Simulation summary

formula	space group	system	method	hole mobility in the cell [cm²/(V s)]
BaCu2S2	I41/amd	light: 405, lifetime: 1, gap: HSE06, bands: semilocal	AMSET (on r²SCAN's bands)	4.6